DFT results

Al<sub>2</sub>MgGeN<sub>4</sub> (Pmn2<sub>1</sub>), wavelength: 589; HSE06 with independent particles, at long wavelengths; static refractive index (HSE06, independent-particle approximation): 2.02; Δn(ω→0) (IPA on HSE06 bands): 0.029
Bi<sub>2</sub>S<sub>3</sub> (R-3m), wavelength: 589; HSE06 with independent particles, at long wavelengths; static refractive index (HSE06, independent-particle approximation): 3.50; Δn(ω→0) (IPA on HSE06 bands): 0.183
SnCd<sub>2</sub>Se<sub>4</sub> (I-4), wavelength: 589; HSE06 with independent particles, at long wavelengths; static refractive index (HSE06, independent-particle approximation): 2.56; Δn(ω→0) (IPA on HSE06 bands): 0.022
3C-SiC (F-43m), wavelength: 589; HSE06 with independent particles, at long wavelengths; static refractive index (HSE06, independent-particle approximation): 2.44; Δn(ω→0) (IPA on HSE06 bands): 0.000 [experiment: refractive index 2.65 (cubic, at 589 nm); SiC (α (4H or 6H)): size of the birefringence 0.043 (single crystal, at 589 nm)]
Si2BP (I-42d), wavelength: 213; HSE06 with independent particles, at long wavelengths; static refractive index (HSE06, independent-particle approximation): 3.02; Δn(ω→0) (IPA on HSE06 bands): 0.068
HfS<sub>3</sub> (P2<sub>1</sub>/m), wavelength: 589; HSE06 with independent particles, at long wavelengths; static refractive index (HSE06, independent-particle approximation): 2.61; Δn(ω→0) (IPA on HSE06 bands): 0.261
olivine-type Mg<sub>2</sub>GeS<sub>4</sub>, wavelength: 589; HSE06 with independent particles, at long wavelengths; static refractive index (HSE06, independent-particle approximation): 2.22; Δn(ω→0) (IPA on HSE06 bands): 0.100